First-principles data

Zr4AuIn3 intermetallic (P4/mmm), Na on the Zr site (next to 8 In and 4 Zr), 1-in-16 replacement by r2SCAN => length of lattice vector a 3.153 Å, unit cell dimension c 17.20 Å, average bond length at the dopant site (12 nearest neighbors) 3.144 Å, relative variation of the volume per atom 0.269 %
hafnium zirconium titanium nitride Hf2Zr2TiN5 (I4mm), (110) surface plane, slab thickness = 6.7 Å by PBEsol => γ_surf 1.56 J/m2
TiPd2Zn3 (P4mm) by HSE06 => density of electronic states g(E) within roughly 0.2 eV on either side of the Fermi level 0.336 states/eV per atom, spin polarisation of the electronic states near the Fermi level 5.26 %, largest on-site spin moment 0.637 Bohr magnetons
strontium manganese phosphide SrMnP (P4/nmm), Fe on the Mn site, 1-in-8 replacement by HSE06 (remark: doubtful) => net spin magnetic moment per cell 31.33 Bohr magnetons
indium aluminum telluride InAlTe2 (R3m) by PBEsol => calculated band gap 0.00 eV
K2Na2CuPdS4 (Cm) by HSE06 (remark: doubtful: it includes the strain energy of another functional's geometry) => excess enthalpy over a mechanical mixture of Cmc21 KNaPdS2 and Cmc21 KNaCuS2 1.314 meV per atom
barium gold antimonide Ba2Au5Sb3 (P-4m2) by MS0 (remark: doubtful: it includes the strain energy of another functional's geometry) => ΔE_f -0.52 eV per atom
lanthanum cobalt boride LaCo4B4 (P42/n), (001) surface plane, slab thickness = 5.6 Å by HSE06 (remark: doubtful: it includes the strain energy of another functional's geometry) => γ_surf 2.71 J/m2
sodium chromium selenide NaCrSe2 (R3m), (11-20) surface plane, slab thickness = 5.6 Å by HSE06 => magnetic moment 0.75 μB/atom
nickel germanide Ni2Ge (P63/mmc), Sb on the Ge site, 1-in-12 replacement by HISS => density of electronic states g(E) within roughly 0.4 eV on either side of the Fermi level 0.358 states/eV per atom
MgZn2Se3 (I-4m2), (100) surface, 4.0 Å film by r²SCAN+D3(BJ) => ionisation energy 6.22 eV
strontium aluminum oxide Sr2AlO4 (I4/mmm) by PBEsol => ΔE_f -2.75 eV per atom